DFT results

clean Cu(100), Ge atom (in GeH3; bonded to 3 H, and to 4 Cu of the surface) of reacted GeH4 (split into GeH3 (on Cu) and H (on Cu)), coverage = 0.99/nm2 | r2SCAN+rVV10 (remark: other products may be lower) | shortest bond length Ge-H 1.53 Å | longest bond length Ge-H 1.69 Å | shortest bond length Ge-Cu (to the surface) 2.48 Å | longest bond length Ge-Cu (to the surface) 2.49 Å | height above the adsorbate-free surface's top heavy atom 1.7 Å